Compound; Space group; Case; Method; Remark; Result
monoclinic Rb2MgHg2Se4; C2/m; -; r2SCAN+rVV10; -; "principal component of the electric field gradient at the mercury site 19.2 ×10²¹ V/m²; EFG asymmetry (Hg) 0.84; Hg quadrupolar coupling constant C_Q (absolute value) 180 MHz; max. NQR freq. (Hg) 99.7 MHz"
triclinic Ca5Ge3O11; P-1; Sb_Ge defect, 2i site at (0.21, 0.21, 0.02); DD-RSH-CAM; -; "E(+1/−1) - E_VBM 4.72 eV; E_CBM - E(+1/−1) 2.43 eV"
NiB(110) on SrTiN2(001); -; -; r2SCAN+rVV10; -; interface dipole potential 3.16 eV
1L-BiOI in contact with Nb(110); -; -; r2SCAN+rVV10 with HSE06 band edges; "the sheet didn't stay whole; this method failed a lab check: a barrier's change between two contacts, against spectra"; Schottky barrier to the conduction band -0.752 eV
rhombohedral MnAu6Zn8; R-3; 197Au Mössbauer spectrum; DFT-r2SCAN; -; "QS(Au) -0.84 mm/s; principal component of the electric field gradient at the gold site -7.77 ×10²¹ V/m²; EFG asymmetry (Au) 0.38"
ThGa2; P6/mmm; -; HSE06 + spin-orbit coupling; -; "Seebeck coefficient along a at zero doping and T = 300 K -36 μV/K; Seebeck coefficient along a at zero doping and T = 600 K -61 μV/K; Seebeck coefficient along a at zero doping and T = 900 K -70 μV/K; c-axis Seebeck coefficient α_c (undoped, T = 300 K) -50 μV/K; c-axis Seebeck coefficient α_c (undoped, T = 600 K) -86 μV/K; c-axis Seebeck coefficient α_c (undoped, T = 900 K) -102 μV/K"
monoclinic CaAuInAl; C2/m; 197Au Mössbauer spectrum; DFT-r2SCAN; -; "QS(Au) 0.87 mm/s; principal component of the electric field gradient at the gold site 7.45 ×10²¹ V/m²; EFG asymmetry (Au) 0.79"
FrPoF6; R-3m; -; DFT-r2SCAN; -; "nearest-neighbour bond length d(Po–F) 2.05 Å; nearest-neighbour bond length d(Fr–F) 3.17 Å"
ScNbFe2; Fm-3m; -; DFT-r2SCAN; -; Curie–Weiss temperature 193 K
calcium ferrite-type MgAl2O4; Pnma; interstitial Mg; r2SCAN with HSE06 band edges; further charges may be stable; "E(+2/+1) - E_VBM 5.43 eV; E_CBM - E(+2/+1) 1.71 eV; E(+1/0) - E_VBM 6.11 eV; E_CBM - E(+1/0) 1.03 eV"
HoRh3C; Pm-3m; -; DFT-HSE06; -; S_undoped(600 K) with DOS scattering 32 μV/K
TiSi2(010) [Cmcm] on Sr3SiO(010); -; -; r2SCAN+rVV10; -; interface dipole potential 2.39 eV